compound	theory	remark	single-step enthalpy barrier at 298 K [kJ/mol]
gas-phase reaction Cu(OiPr) → Cu(OH) + propene	r²SCAN-D4//ωB97M-V	not checked against measurements	199.3